Simulation summary

[r²SCAN+rVV10] La2Y2S3 in C2/m: atomic volume = 25.9 Å³/atom
[r²SCAN] AgNiS4 in P2/c: mean imaginary part of the interband dielectric function from 800 to 2500 nm = 7.4
[r²SCAN] Hf2CuAs4 in P-4m2: incompressibility = 116 GPa
[r²SCAN] CaNi3ZnAl in P2/m, #10: average Bader volume of Ca = 12.9 Å3, average Bader volume of Ni = 16.7 Å3, average Bader volume of Zn = 16.6 Å3, average Bader volume of Al = 9.0 Å3